Computed values

compound & symmetry & system & functional & remark & bulk modulus B [GPa] \\
\hline
PdAg2F5 & C2/m, no. 12 & - & SevenNet-l3i5 (machine-learned potential) & - & 42 \\
Ba7Y3O2 & Cmmm, no. 65 & - & GGA-PBEsol & - & 23 \\
CrPt3 & P6_3/mmc, no. 194 & - & MACE-MPA-0 (machine-learned potential) & - & 226 \\
NbNO5 & P4/nmm, no. 129 & - & GGA-PBEsol & - & 154 \\
Cd5Zn2Te7 & R3m, no. 160 & - & Stillinger-Weber (force field) & - & 46 \\
Pt5Cu7 & Cmmm, no. 65 & constrained to the Ni5Cu7 lattice & GGA-PBEsol & - & 510 \\
MnCoAl4O8 & F-43m & - & PET-OMat-S (machine-learned potential) & not the ground state & 184 \\
CsRbBr2Cl4 & R-3m, no. 166 & - & PET-MAD-S 1.6 (machine-learned potential) & - & 12 \\
Pt5Ni2Si2Ge2 & P3m1 & - & PET-OMat-S (machine-learned potential) & - & 164 \\
Ca2Pb4Se3S3 & P2/m & - & SevenNet-l3i5 (machine-learned potential) & - & 50 \\
C16H4F6P2S2 & P-1, no. 2 & - & SevenNet-0+D3(BJ) (machine-learned potential) & - & 17 \\
Ti5Co3 & P4/mmm & - & PET-OMat-S (machine-learned potential) & - & 144 \\